First-principles data

Crystal; Space group; System; measured; Functional; Enthalpy of formation [eV per atom]
LiBeAs; F-43m; -; -; r2SCANh; -0.53
Mn5GeB2; I4/mcm; -; -; r2SCAN meta-GGA; -0.26
chalcopyrite-type BeSiP2; -; -; -; optB86b-vdW; -0.41
Ti8ON3; No. 65; -; -; r2SCAN meta-GGA; -1.58
Ti5C3As2; R-3m; -; -; r2SCAN meta-GGA; -1.01
ScAg5; No. 12; -; -; r2SCAN meta-GGA; -0.09
NaCuO2; No. 12; -; -; r2SCAN+U; -1.14
Zr10C9; No. 15; -; -; r2SCAN meta-GGA; -0.99
ZnAlBS4; I-4; -; -; HSE06 hybrid DFT; -0.87
Nd2Te4O11; No. 15; -; -; HSE06 hybrid DFT; -1.82
Sc6Sn2O; No. 225; -; -; r2SCAN meta-GGA; -1.12
CuGaSiSe4; No. 82; -; -; HSE06 hybrid DFT; -0.57
Y3Ge3Si2; P-62m; -; -; r2SCAN meta-GGA; -0.75
Cu3Ga3SnSe8; No. 81; -; -; r2SCAN meta-GGA; -0.54
Li6Cd3Tl; No. 11; -; -; r2SCAN meta-GGA; -0.24
PbSe; No. 63; -; PbSe (Fm-3m): formation enthalpy = -102.9 kJ/mol (298 K); rev-vdW-DF2; -0.52
PbCu2CdTe2S2; C2; -; -; r2SCAN+rVV10; -0.29
InSiTe3; P-31m; -; -; vdW-DF-cx; -0.18
Ta3Ir5; No. 65; -; -; r2SCAN+rVV10; -0.65
MgGaON; Pca21; -; -; r2SCAN meta-GGA; -1.68
Mo3B4; Immm; -; -; r2SCAN meta-GGA; -0.44
LiGdSn2; No. 123; -; -; r2SCAN meta-GGA; -0.59
Sc5O2; No. 15; -; -; r2SCAN meta-GGA; -1.79
Ca3Al2O6; R3; -; Ca3Al2O6 (Pa-3): formation enthalpy = -3561 kJ/mol, or -3.355 eV/atom (298 K); HSE06 hybrid DFT; -3.06
ZnIn2SnP4; I-42m; -; -; HSE06+D3; -0.26
Pt2Cu3; R-3m; -; -; r2SCAN meta-GGA; -0.14
Rb2HgGeTe4; No. 121; -; -; r2SCAN+rVV10; -0.64
TlPbCuAs2S5; P-1; no spin; -; r2SCANh; -0.38
pyrite-type CdS2; No. 205; -; -; r2SCAN meta-GGA; -0.49
Sr2Ho3Se6; No. 12; -; -; r2SCAN+rVV10; -2.23
Zn2SeS; P-4m2; -; -; r2SCAN meta-GGA; -0.91
Nd3In4Ge; No. 140; no spin; -; r2SCAN meta-GGA; -0.71